Relaxed structures from a DFT study of P substituting for Cu at the metastable form of the coincidence interface of Al-terminated θ-CuAl2(001) with Ta-terminated WC-type TaN(0001)

They can include metastable forms and reference structures, such as a clean host or a free molecule. Learned potentials proposed many of the starting structures, and made any amorphous part.

A periodic cell (Al62Cu30N45PTa60), relaxed in r2SCAN with the first 48 atoms held:
198
Lattice="6.0007 6.0007 0 -12.0015 6.0007 0 -0.606 -0.1212 23.9864" pbc="T T T"
Cu -1.66 2.664 0.039
Cu 0.031 4.351 0.043
Al -8.391 5.079 0.221
Al -3.814 6.517 0.208
Al -0.982 6.486 0.233
Al 1.763 6.913 0.218
Al -7.09 9.76 0.18
Al -3.794 3.675 0.252
Al -6.525 7.131 0.318
Al -4.448 9.22 0.32
Al 0.665 2.027 0.424
Al 2.387 4.179 0.419
Al 4.504 6.298 0.414
Al -0.2 8.895 1.339
N -9.244 5.205 20.308
N -4.458 6.418 20.344
N -7.236 7.208 20.335
N -5.248 9.198 20.336
N -0.849 2.811 20.407
N -3.647 3.6 20.357
N -6.449 4.395 20.377
N 1.171 4.793 20.398
N -1.64 5.608 20.356
N -12.043 5.995 20.354
N 3.167 6.791 20.399
N 0.359 7.603 20.383
N -10.034 8.004 20.353
N -2.434 8.411 20.378
N -8.046 10.007 20.364
Ta -4.007 1.992 21.831
Ta -2.058 4.021 21.84
Ta -4.83 4.807 21.794
Ta -7.667 5.622 21.779
Ta -0.032 5.969 21.827
Ta -10.415 6.375 21.762
Ta -2.847 6.792 21.793
Ta -8.406 8.381 21.798
Ta -3.663 9.628 21.781
Ta -6.42 10.367 21.802
Ta -1.217 1.165 21.878
Ta 0.796 3.179 21.876
Ta 2.786 5.175 21.927
Ta -5.641 7.603 21.858
Ta -0.816 8.777 21.917
Cu -6.507 4.689 23.848
Cu -2.725 8.471 23.845
Cu -11.469 5.581 23.948
Cu -9.609 7.434 23.943
Cu -5.803 10.915 1.937
Cu -2.853 2.018 1.953
Cu -5.317 5.353 2.046
Cu 0.623 5.545 1.979
Cu -8.267 8.472 1.961
Cu -2.63 8.074 2.07
Al -1.331 3.99 2.435
Al -9.704 6.347 2.539
Al -0.575 1.199 3.012
Al 1.445 3.245 3.025
Al -7.734 4.404 3.211
Al -3.257 6.004 3.337
Al -6.518 7.266 3.265
Al -4.571 9.21 3.259
Al -7.686 10.347 3.337
Al -4.573 3.236 3.356
Al 2.475 6.196 3.389
Al -0.538 7.313 3.403
Cu -2.504 2.317 4.295
Cu 0.372 5.201 4.33
Cu -8.639 8.154 4.314
Cu -5.528 11.277 4.302
Cu -5.573 5.262 4.39
Cu -2.591 8.283 4.462
Al -0.467 3.173 5.507
Al 4.395 6.216 5.526
Al -10.637 7.244 5.524
Al -4.623 7.306 5.543
Al -6.607 9.194 5.498
Al -6.592 3.247 5.59
Al 2.418 4.242 5.591
Al -3.461 4.333 5.617
Al -7.667 6.138 5.601
Al 1.343 7.342 5.618
Al -3.559 10.308 5.643
Al -1.662 6.276 5.697
Cu -2.527 2.251 6.658
Cu -5.52 5.247 6.744
Cu 0.399 5.263 6.731
Cu -8.648 8.187 6.737
Cu -5.638 11.267 6.767
Cu -2.667 8.344 6.995
Al -5.103 8.978 7.683
Al -7.775 10.299 7.849
Al -0.416 1.36 7.895
Al -4.482 3.208 7.922
Al -1.587 4.273 7.936
Al -0.525 7.435 7.871
Al -3.488 6.286 8.006
Al 2.371 6.272 8.029
Al -6.735 7.008 8.047
Al -7.298 4.18 8.09
Al -9.597 6.18 8.057
Al 1.405 3.394 8.192
Cu -2.458 2.226 8.995
Cu -5.293 5.168 9.127
Cu 0.153 5.534 9.117
Cu -3.425 9.811 9.063
Cu -8.567 8.229 9.151
Cu -5.773 11.014 9.186
Al -0.898 2.901 10.732
Al -3.686 3.574 10.734
Al -7.942 10.032 10.74
Al -1.647 5.59 10.809
Al -4.368 6.463 10.845
Al 3.108 6.807 10.828
Al -7.109 7.109 10.789
Al 0.348 7.518 10.775
Al -10.197 7.972 10.839
Al -2.406 8.382 10.844
Al -5.128 9.155 10.8
Al -6.579 4.353 10.884
Al 1.311 4.673 10.898
Al -9.228 5.326 10.864
P -12.02 6.053 11.179
Ta -1.236 1.191 13.108
Ta -4.047 1.992 13.087
Ta 0.757 3.187 13.115
Ta -2.047 3.988 13.078
Ta -4.828 4.789 13.115
Ta 2.787 5.185 13.101
Ta -7.621 5.604 13.101
Ta -0.027 5.978 13.137
Ta -10.414 6.391 13.132
Ta -2.818 6.785 13.115
Ta -5.619 7.599 13.089
Ta -8.424 8.396 13.097
Ta -0.822 8.78 13.107
Ta -3.609 9.593 13.144
Ta -6.41 10.383 13.112
N -0.85 2.803 14.577
N -3.645 3.595 14.571
N -6.438 4.397 14.572
N 1.17 4.792 14.576
N -9.233 5.205 14.586
N -1.638 5.597 14.577
N -12.043 6.004 14.576
N -4.436 6.403 14.573
N 3.159 6.799 14.572
N -7.233 7.209 14.566
N 0.359 7.592 14.581
N -10.036 8.01 14.576
N -2.429 8.395 14.58
N -5.228 9.2 14.577
N -8.037 9.999 14.569
Ta -1.24 1.199 16.022
Ta -4.036 1.993 16.018
Ta 0.764 3.198 16.023
Ta -2.037 3.994 16.017
Ta -4.834 4.794 16.013
Ta 2.765 5.196 16.022
Ta -7.631 5.598 16.011
Ta -0.034 5.993 16.024
Ta -10.436 6.401 16.018
Ta -2.833 6.794 16.018
Ta -5.632 7.598 16.009
Ta -8.433 8.4 16.01
Ta -0.831 8.794 16.021
Ta -3.63 9.597 16.015
Ta -6.435 10.399 16.014
N -0.84 2.8 17.481
N -3.639 3.596 17.472
N -6.437 4.396 17.468
N 1.164 4.799 17.483
N -9.237 5.201 17.457
N -1.636 5.598 17.474
N -12.045 6.004 17.465
N -4.439 6.4 17.464
N 3.161 6.799 17.482
N -7.237 7.203 17.458
N 0.363 7.599 17.479
N -10.041 8.008 17.466
N -2.432 8.399 17.47
N -5.239 9.201 17.46
N -8.042 10.005 17.467
Ta -1.239 1.2 18.944
Ta -4.037 1.994 18.935
Ta 0.762 3.199 18.943
Ta -2.037 3.997 18.93
Ta -4.838 4.796 18.918
Ta 2.763 5.199 18.946
Ta -7.634 5.596 18.904
Ta -0.033 5.998 18.936
Ta -10.44 6.402 18.903
Ta -2.835 6.799 18.919
Ta -5.637 7.599 18.912
Ta -8.437 8.401 18.913
Ta -0.835 8.797 18.941
Ta -3.634 9.597 18.906
Ta -6.439 10.4 18.914

A periodic cell (Al62Cu30N45PTa60), relaxed in r2SCAN with the first 48 atoms held:
198
Lattice="6.0007 6.0007 0 -12.0015 6.0007 0 -0.606 -0.1212 23.9864" pbc="T T T"
Cu -1.66 2.664 0.039
Cu 0.031 4.351 0.043
Al -8.391 5.079 0.221
Al -3.814 6.517 0.208
Al -0.982 6.486 0.233
Al 1.763 6.913 0.218
Al -7.09 9.76 0.18
Al -3.794 3.675 0.252
Al -6.525 7.131 0.318
Al -4.448 9.22 0.32
Al 0.665 2.027 0.424
Al 2.387 4.179 0.419
Al 4.504 6.298 0.414
Al -0.2 8.895 1.339
N -9.244 5.205 20.308
N -4.458 6.418 20.344
N -7.236 7.208 20.335
N -5.248 9.198 20.336
N -0.849 2.811 20.407
N -3.647 3.6 20.357
N -6.449 4.395 20.377
N 1.171 4.793 20.398
N -1.64 5.608 20.356
N -12.043 5.995 20.354
N 3.167 6.791 20.399
N 0.359 7.603 20.383
N -10.034 8.004 20.353
N -2.434 8.411 20.378
N -8.046 10.007 20.364
Ta -4.007 1.992 21.831
Ta -2.058 4.021 21.84
Ta -4.83 4.807 21.794
Ta -7.667 5.622 21.779
Ta -0.032 5.969 21.827
Ta -10.415 6.375 21.762
Ta -2.847 6.792 21.793
Ta -8.406 8.381 21.798
Ta -3.663 9.628 21.781
Ta -6.42 10.367 21.802
Ta -1.217 1.165 21.878
Ta 0.796 3.179 21.876
Ta 2.786 5.175 21.927
Ta -5.641 7.603 21.858
Ta -0.816 8.777 21.917
Cu -6.507 4.689 23.848
Cu -2.725 8.471 23.845
Cu -11.469 5.581 23.948
Cu -9.609 7.434 23.943
Cu -2.784 1.952 1.943
Cu -8.16 8.413 1.942
Cu -5.721 10.843 1.934
Cu -5.219 5.272 2.03
Cu 0.687 5.487 1.964
Cu -2.511 7.953 2.069
Al -1.242 3.916 2.449
Al -9.604 6.279 2.541
Al -0.463 1.11 2.99
Al 1.571 3.156 3.01
Al -7.65 4.334 3.241
Al -6.375 7.185 3.238
Al -4.434 9.116 3.245
Al -4.461 3.166 3.319
Al -3.161 5.908 3.324
Al 2.588 6.087 3.328
Al -0.414 7.217 3.395
Al -7.553 10.247 3.357
Cu -2.384 2.196 4.271
Cu 0.522 5.105 4.312
Cu -8.489 8.018 4.274
Cu -5.373 11.187 4.286
Cu -5.449 5.177 4.383
Cu -2.446 8.133 4.469
Al -0.326 3.082 5.442
Al -6.4 9.032 5.448
Al -6.421 3.142 5.536
Al 2.588 4.107 5.509
Al 4.554 6.092 5.516
Al -10.495 7.158 5.522
Al -3.343 4.19 5.584
Al -7.497 6.017 5.62
Al -4.437 7.143 5.569
Al 1.515 7.212 5.596
Al -3.376 10.153 5.64
Al -1.487 6.07 5.684
Cu -2.324 2.129 6.629
Cu -8.448 8.056 6.687
Cu -5.443 11.103 6.697
Cu -5.367 5.109 6.768
Cu 0.643 5.099 6.767
Cu -2.487 8.167 7.005
Al -0.277 7.286 7.734
Al -4.921 8.786 7.666
Al 1.508 3.009 7.847
Al -7.568 10.145 7.767
Al -4.342 3.052 7.878
Al -1.334 4.104 7.915
Al 2.661 6.16 7.895
Al -9.423 6.09 8.001
Al -3.314 6.056 7.976
Al -0.365 1.026 8.066
Al -7.108 3.97 8.071
Al -6.599 6.856 8.161
Cu -2.346 2.161 8.994
Cu -3.254 9.736 9.033
Cu -8.492 8.255 9.119
Cu -5.514 10.847 9.083
Cu -5.128 4.962 9.181
P -0.046 5.786 9.552
Al -3.622 3.503 10.728
Al -7.806 10.107 10.687
Al -0.894 2.787 10.833
Al -6.712 4.406 10.844
Al 1.456 4.54 10.813
Al -4.483 6.502 10.832
Al -7.231 7.142 10.834
Al -10.246 7.873 10.76
Al -5.149 9.174 10.826
Cu -0.179 0.196 10.944
Al -9.425 5.289 10.87
Al -1.917 5.602 10.915
Al 3.171 6.772 10.856
Al 0.313 7.76 10.902
Al -2.464 8.377 10.911
Ta -4.06 1.991 13.103
Ta 0.743 3.209 13.097
Ta -2.062 3.995 13.1
Ta -4.858 4.793 13.107
Ta 2.761 5.205 13.1
Ta -7.663 5.614 13.095
Ta -0.053 5.99 13.137
Ta -10.452 6.419 13.131
Ta -5.657 7.611 13.092
Ta -8.46 8.428 13.089
Ta -0.864 8.804 13.139
Ta -6.436 10.408 13.108
Ta -1.255 1.204 13.154
Ta -2.862 6.804 13.15
Ta -3.648 9.61 13.157
N -0.86 2.817 14.589
N -3.668 3.609 14.58
N -6.458 4.412 14.58
N 1.147 4.808 14.58
N -9.261 5.221 14.588
N -1.655 5.611 14.587
N -12.06 6.013 14.585
N -4.467 6.405 14.581
N 3.138 6.807 14.591
N -7.263 7.223 14.562
N 0.336 7.598 14.587
N -10.058 8.027 14.575
N -2.457 8.407 14.603
N -5.259 9.216 14.582
N -8.054 10.016 14.57
Ta -1.253 1.207 16.031
Ta -4.052 2.001 16.026
Ta 0.749 3.209 16.025
Ta -2.052 4.003 16.024
Ta -4.852 4.802 16.017
Ta 2.75 5.207 16.026
Ta -7.65 5.609 16.01
Ta -0.049 6.002 16.029
Ta -10.452 6.412 16.016
Ta -2.851 6.802 16.029
Ta -5.653 7.607 16.01
Ta -8.451 8.411 16.007
Ta -0.849 8.803 16.031
Ta -3.65 9.607 16.021
Ta -6.452 10.409 16.015
N -0.85 2.808 17.486
N -3.65 3.602 17.476
N -6.449 4.403 17.471
N 1.153 4.805 17.487
N -9.249 5.209 17.459
N -1.648 5.603 17.479
N -12.055 6.01 17.47
N -4.452 6.406 17.468
N 3.151 6.805 17.488
N -7.25 7.209 17.458
N 0.352 7.605 17.484
N -10.052 8.015 17.466
N -2.445 8.406 17.476
N -5.252 9.207 17.462
N -8.053 10.012 17.469
Ta -1.244 1.203 18.947
Ta -4.043 1.998 18.938
Ta 0.756 3.203 18.945
Ta -2.042 4 18.934
Ta -4.844 4.799 18.921
Ta 2.758 5.202 18.948
Ta -7.641 5.6 18.905
Ta -0.039 6.001 18.939
Ta -10.446 6.406 18.904
Ta -2.841 6.802 18.923
Ta -5.643 7.602 18.913
Ta -8.443 8.405 18.912
Ta -0.841 8.8 18.945
Ta -3.641 9.601 18.908
Ta -6.446 10.403 18.915

A periodic cell (Al62Cu30N45PTa60), relaxed in r2SCAN with the first 48 atoms held:
198
Lattice="6.0007 6.0007 0 -12.0015 6.0007 0 -0.606 -0.1212 23.9864" pbc="T T T"
Cu -1.66 2.664 0.039
Cu 0.031 4.351 0.043
Al -8.391 5.079 0.221
Al -3.814 6.517 0.208
Al -0.982 6.486 0.233
Al 1.763 6.913 0.218
Al -7.09 9.76 0.18
Al -3.794 3.675 0.252
Al -6.525 7.131 0.318
Al -4.448 9.22 0.32
Al 0.665 2.027 0.424
Al 2.387 4.179 0.419
Al 4.504 6.298 0.414
Al -0.2 8.895 1.339
N -9.244 5.205 20.308
N -4.458 6.418 20.344
N -7.236 7.208 20.335
N -5.248 9.198 20.336
N -0.849 2.811 20.407
N -3.647 3.6 20.357
N -6.449 4.395 20.377
N 1.171 4.793 20.398
N -1.64 5.608 20.356
N -12.043 5.995 20.354
N 3.167 6.791 20.399
N 0.359 7.603 20.383
N -10.034 8.004 20.353
N -2.434 8.411 20.378
N -8.046 10.007 20.364
Ta -4.007 1.992 21.831
Ta -2.058 4.021 21.84
Ta -4.83 4.807 21.794
Ta -7.667 5.622 21.779
Ta -0.032 5.969 21.827
Ta -10.415 6.375 21.762
Ta -2.847 6.792 21.793
Ta -8.406 8.381 21.798
Ta -3.663 9.628 21.781
Ta -6.42 10.367 21.802
Ta -1.217 1.165 21.878
Ta 0.796 3.179 21.876
Ta 2.786 5.175 21.927
Ta -5.641 7.603 21.858
Ta -0.816 8.777 21.917
Cu -6.507 4.689 23.848
Cu -2.725 8.471 23.845
Cu -11.469 5.581 23.948
Cu -9.609 7.434 23.943
Cu -2.857 2.032 1.929
Cu -5.781 10.903 1.917
Cu 0.632 5.55 1.968
Cu -8.253 8.472 1.955
Cu -5.323 5.356 2.05
Cu -2.615 8.07 2.066
Al -1.338 4.016 2.423
Al -9.673 6.35 2.533
Al -0.552 1.213 2.987
Al 1.485 3.258 3.003
Al -7.705 4.41 3.21
Al -4.547 9.203 3.25
Al -4.568 3.258 3.34
Al -3.254 6.014 3.336
Al 2.519 6.198 3.347
Al -6.494 7.267 3.255
Al -7.653 10.355 3.315
Al -0.521 7.317 3.392
Cu -2.49 2.339 4.245
Cu 0.439 5.234 4.316
Cu -8.577 8.183 4.316
Cu -5.478 11.283 4.253
Cu -5.542 5.284 4.41
Cu -2.564 8.281 4.452
Al -0.45 3.207 5.38
Al -10.59 7.247 5.425
Al 4.455 6.233 5.478
Al 1.367 7.382 5.541
Al -6.514 9.214 5.452
Al -6.577 3.272 5.582
Al 2.462 4.255 5.557
Al -3.424 4.352 5.605
Al -7.624 6.148 5.616
Al -4.579 7.319 5.582
Al -3.522 10.303 5.623
Al -1.628 6.277 5.68
Cu -2.484 2.286 6.606
Cu 0.429 5.265 6.7
Cu -8.624 8.173 6.727
Cu -5.56 11.292 6.744
Cu -5.47 5.275 6.767
Cu -2.618 8.33 6.993
Al -0.236 1.561 7.629
Al -5.048 9.035 7.694
Al -7.687 10.208 7.719
Al 2.411 6.298 7.837
Al -0.453 7.463 7.814
Al -4.397 3.209 7.921
Al -1.451 4.247 7.992
Al -9.518 6.151 8.043
Al -3.394 6.243 8.049
Al -7.253 4.195 8.078
Al -6.685 7.039 8.095
Al 1.481 3.474 8.252
Cu -2.354 2.177 8.973
Cu 0.296 5.635 9.114
Cu -3.346 9.78 9.078
Cu -5.229 5.122 9.156
P 4.675 6.05 9.184
Cu -8.511 8.317 9.181
Al -3.651 3.567 10.72
Al -0.894 2.872 10.814
Al -1.618 5.579 10.788
Al -4.394 6.507 10.849
Al -7.123 7.127 10.812
Al 0.344 7.542 10.805
Al -10.277 7.872 10.812
Al -5.203 9.272 10.786
Al -7.899 10.13 10.81
Al -6.63 4.358 10.866
Al 1.335 4.62 10.913
Al -9.296 5.33 10.881
Al 3.069 6.793 10.91
Al -2.421 8.37 10.865
Cu -11.914 5.855 10.968
Ta -1.232 1.183 13.133
Ta -4.048 1.995 13.102
Ta 0.751 3.178 13.122
Ta -2.048 3.995 13.09
Ta -4.832 4.784 13.109
Ta 2.78 5.174 13.128
Ta -7.638 5.597 13.1
Ta -0.027 5.977 13.147
Ta -10.44 6.38 13.137
Ta -2.82 6.779 13.115
Ta -5.625 7.597 13.096
Ta -8.449 8.384 13.099
Ta -0.825 8.78 13.112
Ta -6.42 10.369 13.132
Ta -3.621 9.583 13.156
N -0.855 2.801 14.586
N -3.647 3.596 14.578
N -6.441 4.396 14.573
N 1.158 4.789 14.598
N -9.242 5.197 14.589
N -1.639 5.596 14.586
N -12.05 5.99 14.589
N -4.439 6.397 14.572
N 3.156 6.798 14.586
N -7.245 7.206 14.566
N 0.358 7.59 14.588
N -10.046 8.002 14.584
N -2.432 8.391 14.585
N -5.233 9.193 14.588
N -8.044 9.99 14.583
Ta -1.242 1.194 16.026
Ta -4.038 1.992 16.025
Ta 0.758 3.194 16.031
Ta -2.04 3.993 16.023
Ta -4.837 4.793 16.013
Ta 2.76 5.194 16.032
Ta -7.636 5.595 16.011
Ta -0.037 5.991 16.031
Ta -10.441 6.395 16.021
Ta -2.835 6.791 16.02
Ta -5.637 7.593 16.011
Ta -8.44 8.395 16.014
Ta -0.834 8.793 16.024
Ta -3.633 9.592 16.02
Ta -6.44 10.394 16.022
N -0.843 2.798 17.486
N -3.641 3.595 17.475
N -6.439 4.394 17.469
N 1.16 4.797 17.49
N -9.239 5.199 17.46
N -1.639 5.596 17.479
N -12.049 6.001 17.472
N -4.441 6.398 17.466
N 3.159 6.798 17.488
N -7.24 7.199 17.459
N 0.361 7.598 17.484
N -10.045 8.004 17.47
N -2.434 8.397 17.473
N -5.242 9.197 17.464
N -8.046 10.002 17.474
Ta -1.24 1.199 18.947
Ta -4.039 1.994 18.938
Ta 0.76 3.198 18.946
Ta -2.038 3.996 18.933
Ta -4.839 4.795 18.919
Ta 2.762 5.197 18.95
Ta -7.636 5.595 18.905
Ta -0.035 5.997 18.939
Ta -10.442 6.4 18.905
Ta -2.836 6.798 18.92
Ta -5.638 7.597 18.913
Ta -8.439 8.399 18.915
Ta -0.836 8.796 18.942
Ta -3.635 9.596 18.908
Ta -6.441 10.398 18.917

A periodic cell (Al62Cu31N45Ta60), relaxed in r2SCAN with the first 48 atoms held:
198
Lattice="6.0007 6.0007 0 -12.0015 6.0007 0 -0.606 -0.1212 23.9864" pbc="T T T"
Cu -1.66 2.664 0.039
Cu 0.031 4.351 0.043
Al -8.391 5.079 0.221
Al -3.814 6.517 0.208
Al -0.982 6.486 0.233
Al 1.763 6.913 0.218
Al -7.09 9.76 0.18
Al -3.794 3.675 0.252
Al -6.525 7.131 0.318
Al -4.448 9.22 0.32
Al 0.665 2.027 0.424
Al 2.387 4.179 0.419
Al 4.504 6.298 0.414
Al -0.2 8.895 1.339
N -9.244 5.205 20.308
N -4.458 6.418 20.344
N -7.236 7.208 20.335
N -5.248 9.198 20.336
N -0.849 2.811 20.407
N -3.647 3.6 20.357
N -6.449 4.395 20.377
N 1.171 4.793 20.398
N -1.64 5.608 20.356
N -12.043 5.995 20.354
N 3.167 6.791 20.399
N 0.359 7.603 20.383
N -10.034 8.004 20.353
N -2.434 8.411 20.378
N -8.046 10.007 20.364
Ta -4.007 1.992 21.831
Ta -2.058 4.021 21.84
Ta -4.83 4.807 21.794
Ta -7.667 5.622 21.779
Ta -0.032 5.969 21.827
Ta -10.415 6.375 21.762
Ta -2.847 6.792 21.793
Ta -8.406 8.381 21.798
Ta -3.663 9.628 21.781
Ta -6.42 10.367 21.802
Ta -1.217 1.165 21.878
Ta 0.796 3.179 21.876
Ta 2.786 5.175 21.927
Ta -5.641 7.603 21.858
Ta -0.816 8.777 21.917
Cu -6.507 4.689 23.848
Cu -2.725 8.471 23.845
Cu -11.469 5.581 23.948
Cu -9.609 7.434 23.943
Cu -2.875 2.058 1.936
Cu -5.816 10.938 1.94
Cu -5.362 5.392 2.049
Cu 0.608 5.564 1.974
Cu -8.287 8.492 1.965
Cu -2.651 8.132 2.074
Al -1.375 4.056 2.442
Al -9.717 6.37 2.531
Al -0.592 1.239 2.996
Al 1.435 3.28 3.02
Al -7.73 4.446 3.203
Al -3.288 6.071 3.33
Al -6.527 7.317 3.273
Al -4.575 9.261 3.273
Al -7.692 10.371 3.338
Al -4.604 3.289 3.354
Al 2.481 6.231 3.355
Al -0.561 7.34 3.393
Cu -2.532 2.368 4.263
Cu 0.41 5.281 4.332
Cu -8.636 8.21 4.331
Cu -5.56 11.312 4.317
Cu -5.582 5.334 4.403
Cu -2.587 8.343 4.463
Al -0.506 3.284 5.361
Al -10.651 7.277 5.421
Al 4.381 6.284 5.51
Al -6.592 9.259 5.519
Al -6.572 3.307 5.576
Al 2.449 4.311 5.583
Al -3.468 4.421 5.589
Al -7.68 6.181 5.616
Al -4.625 7.406 5.582
Al 1.374 7.416 5.58
Al -3.607 10.372 5.646
Al -1.654 6.335 5.693
Cu -2.522 2.378 6.63
Cu 0.429 5.344 6.718
Cu -5.503 5.363 6.756
Cu -8.716 8.183 6.75
Cu -5.697 11.408 6.874
Cu -2.633 8.398 6.976
Al -0.227 1.778 7.615
Al -5.027 9.167 7.73
Al -0.461 7.536 7.834
Al -7.717 10.156 7.82
Al -4.446 3.345 7.933
Al -1.553 4.404 7.945
Al 2.431 6.335 7.914
Al -7.287 4.278 8.037
Al -6.713 7.175 8.023
Al -9.595 6.12 8.091
Al -3.478 6.382 8.072
Al 1.52 3.6 8.3
Cu -2.428 2.319 8.976
Cu 4.688 6.133 9.017
Cu -5.348 5.282 9.147
Cu 0.247 5.67 9.115
Cu -3.281 9.726 9.149
Cu -8.561 8.261 9.207
Al -3.677 3.588 10.74
Al -7.878 10.177 10.741
Al -0.859 2.716 10.803
Al -6.658 4.33 10.848
Al -1.592 5.531 10.791
Al -7.063 7.083 10.769
Al 0.372 7.531 10.798
Al -10.264 7.886 10.837
Al -5.191 9.299 10.78
Al 1.31 4.627 10.904
Al -9.298 5.371 10.878
Al -4.358 6.506 10.861
Al 3.135 6.772 10.852
Al -2.375 8.303 10.877
Cu -11.951 5.949 11
Ta -1.23 1.173 13.145
Ta -4.029 1.97 13.092
Ta 0.757 3.174 13.123
Ta -2.033 3.974 13.085
Ta -4.823 4.776 13.104
Ta 2.784 5.171 13.114
Ta -7.624 5.595 13.094
Ta -0.023 5.965 13.142
Ta -10.423 6.38 13.148
Ta -2.81 6.769 13.119
Ta -5.611 7.598 13.084
Ta -8.428 8.391 13.074
Ta -0.809 8.772 13.109
Ta -3.605 9.583 13.143
Ta -6.411 10.372 13.119
N -0.845 2.79 14.59
N -3.64 3.588 14.57
N -6.432 4.391 14.569
N 1.168 4.784 14.593
N -9.23 5.193 14.585
N -1.631 5.585 14.584
N -12.04 5.986 14.587
N -4.433 6.392 14.569
N 3.162 6.787 14.587
N -7.235 7.206 14.556
N 0.367 7.582 14.584
N -10.033 8.002 14.578
N -2.423 8.386 14.58
N -5.224 9.196 14.579
N -8.035 9.988 14.571
Ta -1.236 1.189 16.029
Ta -4.034 1.987 16.022
Ta 0.766 3.19 16.03
Ta -2.035 3.987 16.02
Ta -4.831 4.788 16.009
Ta 2.766 5.188 16.029
Ta -7.628 5.593 16.006
Ta -0.031 5.986 16.028
Ta -10.433 6.393 16.019
Ta -2.83 6.787 16.018
Ta -5.63 7.591 16.004
Ta -8.432 8.393 16.005
Ta -0.828 8.788 16.02
Ta -3.626 9.589 16.014
Ta -6.432 10.39 16.016
N -0.839 2.796 17.486
N -3.637 3.592 17.473
N -6.435 4.392 17.466
N 1.165 4.794 17.488
N -9.234 5.196 17.457
N -1.635 5.593 17.476
N -12.043 5.998 17.47
N -4.437 6.396 17.462
N 3.162 6.794 17.487
N -7.235 7.198 17.455
N 0.365 7.595 17.481
N -10.039 8.002 17.468
N -2.43 8.394 17.47
N -5.236 9.194 17.46
N -8.041 9.999 17.469
Ta -1.238 1.197 18.946
Ta -4.037 1.992 18.937
Ta 0.762 3.196 18.945
Ta -2.036 3.995 18.932
Ta -4.837 4.794 18.917
Ta 2.764 5.196 18.948
Ta -7.633 5.594 18.903
Ta -0.033 5.996 18.938
Ta -10.439 6.399 18.904
Ta -2.834 6.797 18.919
Ta -5.636 7.596 18.91
Ta -8.436 8.398 18.912
Ta -0.834 8.795 18.941
Ta -3.633 9.595 18.906
Ta -6.438 10.397 18.915
